Simulation summary

* BaSrPb4Te6 (C2/m), -2.4% uniaxial strain along [010]: r2SCAN meta-GGA volume 36.7 Å³/atom
* intermetallic ScLa2Ga3 (P4/mmm): DFT (PBEsol) volume 23.0 Å³/atom
* Ag2BaSiSe4 (I222): PET-OMat-S (machine-learned potential) elastic Debye temperature 169.4 K
* intermetallic IrCuAl2 (Cmme): DFT (PBEsol) volume 13.2 Å³/atom
* Y6Zn4AlGa (C2/m): r2SCAN+SOC density of states within about 0.4 eV of the Fermi level 0.672 states/eV per atom
* intermetallic MgScInGa (Pmmm): DFT (PBEsol) density of states within about 0.2 eV of the Fermi level 0.318 states/eV per atom, mean Fermi velocity 7.482 10⁵ m/s, shear modulus (Hill average) 49.86 GPa, Young's modulus (Hill average) 120.4 GPa, Drude plasma energy (mean over directions) 5.092 eV, resistivity times mean free path, ρλ (mean over directions) 15.47 10⁻¹⁶ Ω m²
* gold gallium sulfide (AuGaS2) (R-3m): HSE06 hybrid DFT calculated band gap 1.52 eV
* intermetallic V10InGa (C2/m), +1% equibiaxial strain in (100): DFT (PBEsol) (remark: without LO-TO splitting) highest zone-center phonon frequency 335 cm-1